Computed values

At the DFT-PBEsol level, Hf3Zr3B3N2 [Cm] shows an E_f of -1.1 eV/atom.
At the MS-PBEl level, NpO [Fm-3m] (remark: doubtful) shows a N(E) within ~0.4 eV of E_F of 1.881 states/eV per atom and a spin polarization ratio near the Fermi energy of 73.69 %.
According to SOGGA, W substituting for Cu in TiCu2Al [Fm-3m] (1 in 16) has a N(E) within ~0.4 eV of E_F of 0.454 states/eV per atom.
At the DFT (r2SCAN) level, a neutral phosphorus-site vacancy (site 1 of 6) in In2GaAl3P6 [P3m1] (36-atom simulation cell) (remark: doubtful: the moment doesn't fit the electron count, so bands are partly filled on this k-mesh) shows a computed largest gap near E_F of 0.617 eV and a computed energy gap between occupied and unoccupied states of 0.000 eV.